Computed values

ωB97M-V/SMD//B3LYP-D4 gives the aqueous oxidation of the Si-Si bond of SiF3-SiH2BH3⁻ (a cluster model of boron-doped silicon) by HO2⁻ (explicit solvation by 3 extra waters, 1 molar etchant, oxidation in more than one elementary step) (remark: this method missed its lab check; no saddle was found, so a constrained structure stands in for it; continuum solvation is poor at so high a charge) an electronic energy of the first transition state relative to the separated reactants (Si-O forms) of -22.4 kJ/mol.

ωB97M-V/SMD//B3LYP-D4 predicts that F⁻ attack on a Si(GeH₃)(SiH₃)(OH)-GeH₃ cluster representing SiGe with Si–Ge bond rupture in aqueous medium (3 additional explicit H₂O, etchant at 1 mol L⁻¹, associative reaction path) (remark: this method missed its lab check; the vibrations don't confirm a saddle) has an electronic energy of the first transition state relative to the separated reactants (Si-F forms) of -38.6 kJ/mol.

ωB97M-V/SMD//B3LYP-D4 predicts that hydrolysis of the Si–N bond in the SiCN cluster model Si(CH₃)₂(NH₂)-NHSiH₃ by H2O in aqueous solution (associative pathway in pure water, 3 extra explicit H2O) (remark: this method missed its lab check; no saddle was found, so a constrained structure stands in for it) has an electronic energy of the first transition state relative to the separated reactants (Si-O forms) of 24.9 kJ/mol.

ωB97M-V/SMD//B3LYP-D4 predicts that the aqueous oxidation of the Si-Si bond of SiF3-SiH2CH3 (a cluster model of carbon-doped silicon) by HO2⁻ (3 further explicit waters, etchant at 1 mol/L, multistep oxidation) (remark: this method missed its lab check; no saddle was found, so a constrained structure stands in for it) has an electronic energy of the first transition state relative to the separated reactants (Si-O forms) of -26.4 kJ/mol.

ωB97M-V/SMD//B3LYP-D4 gives acetic-acid-assisted hydrolysis of the Si-O bond in SiF₃-OSiH₃, a cluster model of SiO₂, in aqueous solution (3 additional explicit H₂O, etchant at 1 mol L⁻¹, associative reaction path) (remark: this method missed its lab check; no saddle was found, so a constrained structure stands in for it) an electronic energy of the first transition state relative to the separated reactants (Si-O forms) of -27.9 kJ/mol.

ωB97M-V/SMD//B3LYP-D4 gives acidic Si–C hydrolysis (cluster: Si(OH)₃-CH₃, model for: low-k SiCOH, etchant: aq. H₃O⁺) (no additional explicit waters, 1 M etchant, direct pathway without adduct formation) (remark: this method missed its lab check; with so few waters the separated reactants lie too high, so the etchant seems too reactive) an electronic energy of the first transition state relative to the separated reactants (H transfer) of 98.9 kJ/mol, an electronic energy of the intermediate relative to the separated reactants (with the bond whole) of 74.8 kJ/mol, an electronic energy of the second transition state relative to the separated reactants (Si-O forms and Si-C breaks) of 86.8 kJ/mol and an electronic energy of the product complex relative to the separated reactants of -70.3 kJ/mol.

ωB97M-V/SMD//B3LYP-D4 predicts that the reaction of the HF₂⁻ anion with Ti(OH)₃–OTi(OH)₃ (model compound for TiO₂) that cleaves the Ti–O linkage in water (microsolvated by 3 extra waters, 1 mol/L etchant, metal binds the entering ligand first) (remark: this method missed its lab check; includes the metal's uptake of water; the metal may hold too few waters; forms with a further bridge, which can be much lower, were left out) has an electronic energy of the first transition state relative to the separated reactants (Ti-F forms) of -78.0 kJ/mol, an electronic energy of the second transition state relative to the separated reactants (Ti-F forms) of -118.3 kJ/mol and an electronic energy of the third transition state relative to the separated reactants (Ti-O breaks) of -114.6 kJ/mol.